Calculated properties

PET-OMat-S (machine-learned potential) run on half-Heusler NbIrGe finished: polycrystalline shear modulus in the Voigt-Reuss-Hill approximation = 72.29 GPa, E_VRH = 192.4 GPa, elastic stiffness coefficient c11 = 265.7 GPa, elastic stiffness coefficient c12 = 152.1 GPa, elastic stiffness coefficient c44 = 84.91 GPa, VRH Poisson's ratio = 0.331
GGA-PBEsol run on B1 Fe3 (I4̄2m), -2.4% biaxial strain parallel to (100) finished: density of states N(E) averaged over approximately E_F ± 0.4 eV = 0.949 states/eV per atom, spin polarization near the Fermi level = 4.56 %, largest on-site spin moment = 1.727 μB, E_strained − E_unstrained = 13.13 meV atom⁻¹, average in-plane stress (tensile positive) = -9.844 GPa
GGA-PBEsol run on Ni7 Ta1 (P6̄m2) (remark: doubtful: the average over energy may be far from the value at the Fermi level itself, and can even change the other way) finished: density of states N(E) averaged over approximately E_F ± 0.2 eV = 1.390 states/eV per atom
HSE06 run on Cd1 Hg1 Se1 Te1 (Fmm2) finished: calculated bandgap energy = 0.57 eV
PET-OMat-S (machine-learned potential) run on Al6 Os1 Re1 U4 (P3̄m1), under uniaxial strain of +3% in the [0001] direction finished: V/N = 18.4 Å³ per atom
r²SCAN run on Ga3P2As (Immm) finished: density = 5.486 g cm⁻³, average distance from each atom to its closest neighbor = 2.539 Å, cell parameter a = 3.628 Å, b-axis length = 5.204 Å, cell length c = 11.09 Å, ⟨d_NN⟩ (Ga site, 6-fold coordination) = 2.596 Å
PET-OMAD-S (machine-learned potential) run on Ge1 Sr1 Te2 (P4/mmm) finished: V/N = 31.4 Å³ per atom
vdW-DF-cx run on C32H30O8S2 (P-1), at 1.5 GPa finished: hole effective mass (harmonic mean over directions) = 5.518 m_e
rev-vdW-DF2 run on In2ZrCl6 (P-3m1) finished: V/N = 27.4 Å³ per atom
r²SCAN run on ε-Cu3Sn (Pmmn) finished: maximum first-shell bond length around copper = 2.967 Å
PET-OMat-S (machine-learned potential) run on Ag3 Br1 Se3 Te1 (R3m) finished: polycrystalline shear modulus in the Voigt-Reuss-Hill approximation = 10.64 GPa, E_VRH = 28.51 GPa, elastic stiffness coefficient c11 = 49.73 GPa, elastic stiffness coefficient c12 = 25.10 GPa, elastic stiffness coefficient c13 = 17.95 GPa, elastic stiffness coefficient c33 = 46.78 GPa
PBEsol+SOC run on Co1 Ta1 W2 (Fm3̄m) (remark: not the ground state) finished: total magnetic moment per atom = 0.37 μB per atom
r²SCAN run on 2H-Ge finished: lowest Γ-point phonon frequency excluding acoustic modes (imaginary reported as negative) = 58.53 1/cm
PBEsol+D3 run on La2 Mg1 O6 Si1 (R3̄) finished: calculated smallest valence-to-conduction band gap at the same k-point = 4.049 eV
vdW-DF2 run on Al3 Ni1 Y3 Zn2 (P6̄2m), under uniaxial strain of +1% in the [0001] direction finished: calculated bandgap energy = 0.00 eV
r²SCAN run on Ag1 Ba2 Pd3 Zn4 (C222) finished: density of states N(E) averaged over approximately E_F ± 0.2 eV = 0.472 states/eV per atom